Within the study of adsorption in HSE06 (starting from r²SCAN's structures), the (10-10) surface of Zr2GeN (space group P63/mmc) is found to have an E_ads(H) from HSE06 of -0.22 eV.
CoNb₄Si (space group P4/mcc, no. 124) (compare: mixture) was studied in PBEsol, where its PBEsol equilibrium volume equals 15.60 Å³/atom and its PBEsol formation enthalpy ΔH_f at 0 K equals -0.392 eV/atom.
The (041) surface of europium(III) iodide (EuI₃) (space group Cmcm, no. 63) was studied in r²SCAN+rVV10, where its work function equals 6.44 eV.
Within r2SCAN, Hf7TiO16 (space group P-1) is found to have a calculated E_g of 3.30 eV.
a (010)-oriented AlMgNO surface (space group Pca2₁, no. 29) (against: water) was studied in r2SCAN, where its VBM depth below vacuum (semi-local functional) equals 4.26 eV and its electron affinity (semilocal DFT) equals 0.68 eV.
InNaO₆Si₂ (space group C2/c, no. 15) was studied in G0W0@r²SCAN, where its calculated E_g,dir − E_g (G0W0, no excitonic effects) equals 0.14 eV.
Magnéli phase O₉V₅ was studied in r2SCAN, where its net magnetization equals 0.50 μB/atom.
Within the study of a defect in HSE06 (on r²SCAN's structures), F on O's site in KV3O8 (space group P21/m) is found to have a HSE06 energy separation between the deepest defect level and the nearest band edge of 1.10 eV and a HSE06 donor transition level of the dopant below the conduction-band minimum of 1.10 eV.
Within r²SCAN+U+rVV10, Cl₂F₄K₂Mn (space group I4/mmm, no. 139) is found to have a volume of 20.5 Å³/atom.
Within r2SCAN, a (211)-oriented BiSc₂Te surface (space group Pbcm, no. 57) is found to have an E_surf of 0.82 J m-2.
AgBaHoTe₃ (space group Cmcm, no. 63) was studied in r2SCAN (remark: 4f levels left out), where its calculated E_g equals 1.07 eV.
Within r2SCAN, ordered MnCoGe₀.₂₅Si₀.₇₅ (space group Pm, no. 6) is found to have a largest site-resolved magnetic moment of 3.44 μ_B, a μ_0M of 1.26 T, an absolute spin polarisation at the Fermi level of 41 % and a ferromagnetic stabilization energy relative to the lowest competing magnetic order of 36 meV per magnetic atom.
Within r2SCAN, AgHg2GaS4 (space group I-4) is found to have a shear modulus G of 18 GPa and a Young's modulus E of 48 GPa.
A neutral V_Bi center in Bi₂Ca₃Te₆ (space group R3̄m, no. 166) was studied in r²SCAN+rVV10 (remark: unsure), where its change in net spin moment caused by a single vacancy equals 0.00 μ_B.
Within PET-MAD, a (012)-oriented B₄CoMn₃ surface (space group Pm, no. 6) is found to have an adsorption energy of intact H₂O from a machine-learned potential, with geometries optimized by the same potential of -1.09 eV.
Fe₅Ir₃ (space group Cmmm, no. 65) was studied in r2SCAN (remark: 52% if the elements aren't told apart), where its area fraction of the dominant facet family in the Wulff shape equals 33 %.
Ca₅GeLaN₂Sb (space group Pmmm, no. 47) was studied in r2SCAN, where its volume equals 23.0 Å³/atom.
Within r²SCAN+rVV10, In4Se (space group I4/m) is found to have a heat of formation of -0.15 eV/atom.
Within HSE06, KPt₂Se₃ (space group R3̄m, no. 166) is found to have a calculated E_g (direct) of 1.56 eV and a calculated electronic band gap E_g with SOC included of 1.44 eV.
O₅SiW (space group P4/n, no. 85) was studied in r2SCAN, where its self-trapping energy E_ST for electrons equals 0.61 eV and its energy of the self-trapped electron level below the conduction band edge equals 1.45 eV.
Within r2SCAN, Ga₄Sb₄TeZn (space group R3m, no. 160) is found to have a heat of formation of -0.29 eV/atom.
Within r2SCAN, InO₄W (space group P2/c, no. 13) is found to have a compression modulus of 144 GPa.
NdIr2Al2 (space group P4/nmm) was studied in r2SCAN (remark: 4f levels left out), where its calculated E_g equals 0.00 eV.
cesium telluride (Cs₂Te) (space group Fm3̄m, no. 225) was studied in r²SCAN+rVV10, where its compression modulus equals 12 GPa.